Calculated properties

Task: estimate the r2SCAN result for Ca2Ru3O8 [C2/m].
Answer: heat of formation -1.84 eV atom⁻¹

Q: What does r²SCAN+rVV10 give for monoclinic BiTa2S7 [P2_1/m, No. 11]?
A: The heat of formation is -0.81 eV atom⁻¹.

Task: estimate the r²SCAN+rVV10 result for monoclinic Pt2F7 [C2/c, No. 15].
Answer: heat of formation -1.36 eV atom⁻¹

Q: What does r2SCAN give for orthorhombic CaPtOF2 [Pmmm, No. 47]?
A: The heat of formation is -2.65 eV atom⁻¹.

Task: estimate the r2SCAN result for Ag4CdFe2SnO8 [P1].
Answer: heat of formation -1.09 eV atom⁻¹

Q: What does r²SCAN+U give for triclinic AgFeF5 [P-1, No. 2]?
A: The heat of formation is -2.06 eV atom⁻¹.

Task: estimate the r2SCAN result for triclinic bismuth indate (BiInO3) [P-1, No. 2].
Answer: heat of formation -1.54 eV atom⁻¹

Task: estimate the r2SCAN result for Al2IrO6 [P42/mnm].
Answer: heat of formation -2.13 eV atom⁻¹

Q: What does r2SCAN give for triclinic Zn7W3O13 [P1, No. 1] (spin-unpolarized)?
A: The heat of formation is -1.71 eV atom⁻¹.

Task: estimate the r²SCAN+U+rVV10 result for monoclinic K2VO(SeO4)2 [Cc, No. 9].
Answer: heat of formation -1.57 eV atom⁻¹

Task: estimate the r²SCAN+rVV10 result for tetragonal Sr2Zn4Mn2As2Te5 [I-4m2, No. 119].
Answer: heat of formation -0.81 eV atom⁻¹

Q: What does r²SCAN+rVV10 give for triclinic GeTa2Te6 [P-1, No. 2]?
A: The heat of formation is -0.30 eV atom⁻¹.

Task: estimate the r²SCAN+U result for Nb2VO5 [Cc].
Answer: heat of formation -2.67 eV atom⁻¹

Q: What does r2SCAN give for SrSnC [P21/m]?
A: The heat of formation is -0.52 eV atom⁻¹.

Task: estimate the r2SCAN result for NiSi3 [P-3m1].
Answer: heat of formation -0.26 eV atom⁻¹

Task: estimate the r²SCAN+rVV10 result for BiAl3O6 [Pcca].
Answer: heat of formation -2.84 eV atom⁻¹

Q: What does r2SCAN give for monoclinic Cu2Zn3O4 [Cc, No. 9]?
A: The heat of formation is -1.21 eV atom⁻¹.

Q: What does r²SCAN+U give for rhombohedral Na2FeIrO6 [R-3, No. 148]?
A: The heat of formation is -1.33 eV atom⁻¹.

Task: estimate the r2SCAN result for CaScCCl [P63mc].
Answer: heat of formation -1.23 eV atom⁻¹

Q: What does r²SCAN+rVV10 give for monoclinic Bi2WO7 [C2, No. 5]?
A: The heat of formation is -1.67 eV atom⁻¹.

Task: estimate the r2SCAN result for AlCr2TiN4 [P3m1].
Answer: heat of formation -1.29 eV atom⁻¹

Task: estimate the r²SCAN+rVV10 result for trigonal MgSb2SiTe6 [P-3, No. 147].
Answer: heat of formation -0.25 eV atom⁻¹

Q: What does r2SCAN give for tetragonal YCo [I4_1/amd, No. 141]?
A: The heat of formation is -0.08 eV atom⁻¹.

Q: What does r²SCAN+rVV10 give for monoclinic tungsten triselenide (WSe3) [P2, No. 3]?
A: The heat of formation is -0.44 eV atom⁻¹.

Task: estimate the r2SCAN result for Y2NiSi2 [C2/m].
Answer: heat of formation -0.86 eV atom⁻¹

Task: estimate the r2SCAN result for orthorhombic CsBeVS3 [Pnma, No. 62].
Answer: heat of formation -1.31 eV atom⁻¹

Q: What does r2SCAN give for triclinic In2AlO4 [P-1, No. 2]?
A: The heat of formation is -2.19 eV atom⁻¹.

Q: What does r2SCAN give for Lu3InC [Cmcm]?
A: The heat of formation is -0.57 eV atom⁻¹.

Task: estimate the HSE06 result for orthorhombic ZnWO3 [Fddd, No. 70].
Answer: heat of formation -1.69 eV atom⁻¹

Task: estimate the r²SCAN+rVV10 result for rhombohedral MgPdInSb3 [R3m, No. 160].
Answer: heat of formation -0.32 eV atom⁻¹

Task: estimate the r²SCAN+rVV10 result for CoGeNS2 [Pmn21].
Answer: heat of formation -0.30 eV atom⁻¹

Task: estimate the r²SCAN+rVV10 result for hexagonal CaMg4Te5 [P6_3/mmc, No. 194].
Answer: heat of formation -1.18 eV atom⁻¹